Simulation summary

With DD-PBE0 on HSE06 geometries, we obtain for the Pt–B complex (Pt_Si–B_Si) in elemental silicon-I (charge 0, spin 1/2, about C3v symmetry, nucleus: Si with 4 Si at 2.35 to 2.37 Å, 6.14 Å from the atom with the most spin, mean of 3 alike) (remark: the isotropic part lacks core polarization) a ²⁹Si isotropic hf coupling (Axx + Ayy + Azz)/3 of -20.7 MHz and an axial spin-dipolar term b of the ²⁹Si A-tensor (A∥ = a_iso + 2b) of -4.60 MHz.